First-principles data

fivefold site of GaF$_3$(01-12), ligand transfer F* + HBr → Br* + HF, which hands Br to a top Ga atom (originally bonded to 5 F), 2.01 nm² cell / transition-state theory on RPBE//r2SCAN+rVV10 (remark: r2SCAN+rVV10 missed its lab check on barriers; a higher saddle may lie on the way; a lower path may exist; the saddle covers only a later part of the step) / log10 of the rate of crossing the barrier in s⁻¹ (from the gas at 1 Torr, per free site, 150 °C): -2.7 / log10 of the rate of crossing the barrier in s⁻¹ (from the gas at 1 Torr, per free site, 250 °C): -1.8 / log10 of the rate of crossing the barrier in s⁻¹ (from the gas at 1 Torr, per free site, 350 °C): -1.1 / log10 of the rate constant of crossing the barrier in s⁻¹ (from the start of the path, 150 °C): 4.6 / log10 of the rate constant of crossing the barrier in s⁻¹ (from the start of the path, 250 °C): 6.3 / log10 of the rate constant of crossing the barrier in s⁻¹ (from the start of the path, 350 °C): 7.5
InN(000-1) with adsorbed H, reaction GaCH3(g) + H* → GaH(CH3)* (insertion in a surface bond) at a surface N atom, H on three top atoms in four, 1.30 nm² cell / transition-state theory on rev-vdW-DF2//r2SCAN+rVV10 (remark: not checked against measurements) / log10 of the rate of crossing the barrier in s⁻¹ (from the gas at 1 Torr, per free site, 400 °C): 3.8 / log10 of the rate of crossing the barrier in s⁻¹ (from the gas at 1 Torr, per free site, 550 °C): 3.6 / log10 of the rate of crossing the barrier in s⁻¹ (from the gas at 1 Torr, per free site, 700 °C): 3.5 / log10 of the rate constant of crossing the barrier in s⁻¹ (from the adsorbed state, 400 °C): 5.0 / log10 of the rate constant of crossing the barrier in s⁻¹ (from the adsorbed state, 550 °C): 6.5 / log10 of the rate constant of crossing the barrier in s⁻¹ (from the adsorbed state, 700 °C): 7.6
otherwise clean GaN(10-10), reaction NH3(g) + C2H5* → NH2* + C2H6(g) (exchange with a surface group; the molecule's H atom bonds to the surface group's C atom, and the rest of the molecule stays on the surface) at a surface Ga atom, a neighbouring N bears H, 1.32 nm² cell / transition-state theory on rev-vdW-DF2//r2SCAN+rVV10 (remark: not checked against measurements) / log10 of the rate of crossing the barrier in s⁻¹ (from the gas at 1 Torr, per free site, 700 °C): 2.0 / log10 of the rate of crossing the barrier in s⁻¹ (from the gas at 1 Torr, per free site, 900 °C): 2.1 / log10 of the rate of crossing the barrier in s⁻¹ (from the gas at 1 Torr, per free site, 1100 °C): 2.2 / log10 of the rate constant of crossing the barrier in s⁻¹ (from the adsorbed state, 700 °C): 5.8 / log10 of the rate constant of crossing the barrier in s⁻¹ (from the adsorbed state, 900 °C): 7.1 / log10 of the rate constant of crossing the barrier in s⁻¹ (from the adsorbed state, 1100 °C): 8.0
(101) surface of α-cristobalite SiO$_2$ with 4.9 Q³ silanols per nm², reaction O-Si(SiCl3)Cl2* + H2O2 → O-Si(SiCl3)Cl(OOH)* + HCl (co-reactant's ligand exchange; following O-H* + Si2Cl6 → O-Si(SiCl3)Cl2* + HCl; the grafted Si is bonded to one O of the surface; SiCl3 = trichlorosilyl), 1.63 nm² cell / transition-state theory on HSE06-D3(BJ)//r2SCAN+rVV10 with a ωB97M-V cluster correction (remark: r2SCAN+rVV10 missed its lab check on barriers) / log10 of the rate of crossing the barrier in s⁻¹ (from the gas at 1 Torr, per free site, 100 °C): -3.9 / log10 of the rate of crossing the barrier in s⁻¹ (from the gas at 1 Torr, per free site, 200 °C): -3.0 / log10 of the rate of crossing the barrier in s⁻¹ (from the gas at 1 Torr, per free site, 300 °C): -2.4 / log10 of the rate of crossing the barrier in s⁻¹ (from the gas at 1 Torr, per free site, 400 °C): -1.9 / log10 of the rate constant of crossing the barrier in s⁻¹ (from the adsorbed state, 100 °C): 0.1 / log10 of the rate constant of crossing the barrier in s⁻¹ (from the adsorbed state, 200 °C): 2.6
clean rutile-type GeO$_2$(110), etch step COF2(g) → COF (on 1 O) + F (on 1 Ge) (COF2 breaking its C-F bond), 1.07 nm² cell / transition-state theory on RPBE//r2SCAN+rVV10 (remark: not checked against measurements; sensitive to the slab's thickness) / log10 of the rate of crossing the barrier in s⁻¹ (from the gas at 1 Torr, per free site, 25 °C): -13.9 / log10 of the rate of crossing the barrier in s⁻¹ (from the gas at 1 Torr, per free site, 250 °C): -7.6 / log10 of the rate of crossing the barrier in s⁻¹ (from the gas at 1 Torr, per free site, 600 °C): -4.0
clean GaSb (110) facet, reaction Si2H6(g) → SiH3* + SiH3* (dissociative adsorption; SiH3 goes to the Sb atom and SiH3 to the Ga atom) at two bonded surface atoms (bare Ga and bare Sb), 1.58 nm² cell / transition-state theory on ωB97M-V//r2SCAN+rVV10 (remark: r2SCAN+rVV10 missed its lab check on barriers) / log10 of the rate of crossing the barrier in s⁻¹ (from the gas at 1 Torr, per free site, 400 °C): -6.8 / log10 of the rate of crossing the barrier in s⁻¹ (from the gas at 1 Torr, per free site, 550 °C): -5.1 / log10 of the rate of crossing the barrier in s⁻¹ (from the gas at 1 Torr, per free site, 700 °C): -4.0 / log10 of the rate constant of crossing the barrier in s⁻¹ (from the adsorbed state, 400 °C): -0.7 / log10 of the rate constant of crossing the barrier in s⁻¹ (from the adsorbed state, 550 °C): 1.7 / log10 of the rate constant of crossing the barrier in s⁻¹ (from the adsorbed state, 700 °C): 3.4
hydroxylated α-Al$_2$O$_3$(0001), with 15.3 bridging OH per nm², reaction O-SiH2(NHtBu)* + H2O → O-SiH2(OH)* + tBuNH2 (co-reactant's ligand exchange; following O-H* + SiH2(NHtBu)2 → O-SiH2(NHtBu)* + tBuNH2; the grafted Si is bonded to one O of the surface), 1.37 nm² cell / transition-state theory on RPBE//r2SCAN+rVV10 (remark: r2SCAN+rVV10 missed its lab check on barriers) / log10 of the rate of crossing the barrier in s⁻¹ (from the gas at 1 Torr, per free site, 100 °C): -11.8 / log10 of the rate of crossing the barrier in s⁻¹ (from the gas at 1 Torr, per free site, 200 °C): -9.0 / log10 of the rate of crossing the barrier in s⁻¹ (from the gas at 1 Torr, per free site, 300 °C): -7.1 / log10 of the rate of crossing the barrier in s⁻¹ (from the gas at 1 Torr, per free site, 400 °C): -5.8 / log10 of the rate constant of crossing the barrier in s⁻¹ (from the adsorbed state, 100 °C): -4.3 / log10 of the rate constant of crossing the barrier in s⁻¹ (from the adsorbed state, 200 °C): -0.9
2×1-reconstructed diamond(001) surface, otherwise fully H-terminated, reaction H(g) + CH3* → CH4(g) (abstraction by a radical) at a surface C atom, a neighbouring C bears H, 1.01 nm² cell / transition-state theory on HSE06-D3(BJ)//r2SCAN+rVV10 (remark: r2SCAN+rVV10 missed its lab check on barriers) / log10 of the rate of crossing the barrier in s⁻¹ (from the gas at 1 Torr, per free site, 700 °C): -1.5 / log10 of the rate of crossing the barrier in s⁻¹ (from the gas at 1 Torr, per free site, 900 °C): -0.3 / log10 of the rate of crossing the barrier in s⁻¹ (from the gas at 1 Torr, per free site, 1100 °C): 0.6